Simulation summary

B–O bond cleavage in BF2-OSi(OH)3 (a borosilicate glass cluster model) by HF in aqueous solution, 1 M etchant, 3 more waters treated explicitly, associative channel
functional: PBE0-D3(BJ)/SMD//B3LYP-D4
remark: this method missed its lab check; rough, as its top isn't a saddle
maximum Gibbs energy rise from the reactants or any minimum to a later transition state at 25 °C: 89.6 kJ/mol
per-bond log10 TST rate (rate in s⁻¹) for 1 M etchant at T = 25 °C: -2.9

Si-C cleavage by OH⁻(aq) in SiF3-CH2SiH3 (cluster model for SiC or SiCO), 1 M etchant, 3 more waters treated explicitly, associative channel
functional: ωB97M-V/C-PCM//B3LYP-D4
remark: this method missed its lab check
maximum Gibbs energy rise from the reactants or any minimum to a later transition state at 25 °C: 132.9 kJ/mol
per-bond log10 TST rate (rate in s⁻¹) for 1 M etchant at T = 25 °C: -10.5

aqueous oxidation of the Si-Sb bond of SiH2(OH)-SbH2 (a cluster model of antimony-doped silicon) by H2O2, 3 extra explicit H2O, [etchant] = 1 M, multistep oxidation pathway
functional: PBE0-D3(BJ)/SMD//B3LYP-D4
remark: this method missed its lab check
maximum Gibbs energy rise from the reactants or any minimum to a later transition state at 25 °C: 79.5 kJ/mol
per-bond log10 TST rate (rate in s⁻¹) for 1 M etchant at T = 25 °C: -1.1

H2PO4⁻-assisted hydrolysis of the Si–N bond in Si(NH2)3-NH2 (a silicon nitride cluster model) in aqueous solution, explicit solvation by 3 further H2O, 1 mol dm⁻³ etchant, associative mechanism as an alternative to the lowest route found
functional: r2SCAN-D4/SMD//B3LYP-D4
remark: this method missed its lab check; ωB97M-V's Si-N barriers are far below those from measured etch rates
maximum Gibbs energy rise from the reactants or any minimum to a later transition state at 25 °C: 33.0 kJ/mol

wet chemical oxidation of the Ga-P bond in GaP (cluster model Ga(OH)2(H2O)-PH2) by aqueous Cl2, 3 extra explicit H2O, [etchant] = 1 M, multistep oxidation pathway
functional: PBE0-D3(BJ)/SMD//B3LYP-D4
remark: this method missed its lab check; rough, as its top isn't a saddle; the metal has fewer neighbors than in many solids, so may react far more easily than its film; the metal may hold too few waters; ωB97M-V's barriers on metals are below measured ones
maximum Gibbs energy rise from the reactants or any minimum to a later transition state at 25 °C: 9.3 kJ/mol
per-bond log10 TST rate (rate in s⁻¹) for 1 M etchant at T = 25 °C: 11.2

OH⁻ attack on PH(O)(OCH2CH3)-OCH2CH3 in aqueous solution with P–O bond cleavage, 1 M etchant, 3 more waters treated explicitly, associative channel
functional: LC-ωPBE-D3(BJ)/SMD//B3LYP-D4
remark: this method missed its lab check
maximum Gibbs energy rise from the reactants or any minimum to a later transition state at 25 °C: 73.6 kJ/mol
per-bond log10 TST rate (rate in s⁻¹) for 1 M etchant at T = 25 °C: -0.1

HCl-induced Ge–O bond rupture in the germanium model cluster GeH2(GeH3)–OH in aqueous media, 3 extra explicit H2O, [preassociated etchant] = 1 M, associative mechanism
functional: LC-ωPBE-D3(BJ)/SMD//B3LYP-D4
remark: this method missed its lab check
maximum Gibbs energy rise from the reactants or any minimum to a later transition state at 25 °C: 23.4 kJ/mol
common logarithm of the transition-state theory (TST) rate per bond per second with 1 molar pre-associated etchant at 25 °C: 8.7

aqueous cleavage of the Si-O bond of Si(CH3)3-OSiH3 (a cluster model of a low-k organosilicate) by acetic acid, 1 M etchant, 3 more waters treated explicitly, associative channel
functional: PBE0-D3(BJ)/SMD//B3LYP-D4
remark: this method missed its lab check
maximum Gibbs energy rise from the reactants or any minimum to a later transition state at 25 °C: 118.9 kJ/mol
per-bond log10 TST rate (rate in s⁻¹) for 1 M etchant at T = 25 °C: -8.0

aqueous Si–N bond cleavage by HF2⁻ at a Si(OH)-NH corner site of the Si4(NH)6 cage model of silicon nitride (other corners H-terminated), direct mechanism with no adduct intermediate, 3 additional explicit waters, etchant concentration 1 mol/L
functional: ωB97M-V/SMD//B3LYP-D4
remark: this method missed its lab check; ωB97M-V's Si-N barriers are far below those from measured etch rates
maximum Gibbs energy rise from the reactants or any minimum to a later transition state at 25 °C: 37.0 kJ/mol
per-bond log10 TST rate (rate in s⁻¹) for 1 M etchant at T = 25 °C: 6.3
log10 of the bimolecular Eyring rate constant per bond (L mol⁻¹ s⁻¹, 25 °C, dilute limit): 6.3

Si–O cleavage reaction Si(CH3)3–OSiH3 + HF + HCl in water (cluster model of low-k OSG), 3 extra explicit H2O, [preassociated etchant] = 1 M, direct route, no adduct
functional: PBE0-D3(BJ)/SMD//B3LYP-D4
remark: this method missed its lab check
maximum Gibbs energy rise from the reactants or any minimum to a later transition state at 25 °C: 87.4 kJ/mol
common logarithm of the transition-state theory (TST) rate per bond per second with 1 molar pre-associated etchant at 25 °C: -2.5

oxidation of the Ge–H bond in the Ge cluster model Ge(GeH3)2F-H by H2O2 in aqueous solution, 3 extra explicit H2O, [etchant] = 1 M, multistep oxidation pathway
functional: ωB97M-V/SMD//B3LYP-D4
remark: this method missed its lab check; probably too high, as this functional overestimates saddles with a long O-O bond; ωB97M-V's barriers for Ge and SiGe are far above those from measured etch rates
maximum Gibbs energy rise from the reactants or any minimum to a later transition state at 25 °C: 144.5 kJ/mol
per-bond log10 TST rate (rate in s⁻¹) for 1 M etchant at T = 25 °C: -12.5
log10 of the bimolecular Eyring rate constant per bond (L mol⁻¹ s⁻¹, 25 °C, dilute limit): -12.5

breaking of the silicon-silicon bond in Si(OH)3-SiH3 (a molecular model of silicon) by the OH⁻ ion in water, 1 M etchant, 2 more waters treated explicitly, associative channel
functional: r2SCAN-D4/SMD//B3LYP-D4
remark: this method missed its lab check
maximum Gibbs energy rise from the reactants or any minimum to a later transition state at 25 °C: 48.6 kJ/mol
per-bond log10 TST rate (rate in s⁻¹) for 1 M etchant at T = 25 °C: 4.3